Calculated properties

Q: What does LAK give for Y2SbTe [C2/m]?
A: The average DOS within approximately ±0.4 eV of the Fermi level is 0.391 states/eV per atom.

Task: estimate the optB88-vdW result for Ca2Rh [I4/mmm] (remark: without LO-TO splitting).
Answer: maximum zone-center phonon frequency (no LO-TO splitting) 226 1/cm

Q: What does HSE06 hybrid DFT give for IrB4 [R-3m]?
A: The average DOS within approximately ±0.2 eV of the Fermi level is 0.235 states/eV per atom.

Task: estimate the r2SCAN meta-GGA result for KRb3AuICl2 [Pm] (remark: doubtful).
Answer: m_h* (harmonic average over directions) 2.305 m₀

Q: What does PET-MAD-S 1.6+D3(BJ) (machine-learned potential) give for Ga7AlS8 [P3m1] (+1% uniaxial strain along [11-20], other dimensions held)?
A: The lowest zone-centre optic mode frequency (negative when imaginary) is 14.64 1/cm.

Q: What does SevenNet-0 (machine-learned potential) give for Ru4NiPt3P4 [P-43m]?
A: The average volume per atom is 14 Å^3/atom.

Task: estimate the HSE06 hybrid DFT result for Nb2BSb [P63/mmc].
Answer: formation enthalpy -0.6 eV atom⁻¹

Q: What does r2SCAN meta-GGA give for ordered Al0.75Ga0.25O [P1] (remark: doubtful)?
A: The m_e* is 0.80 m₀.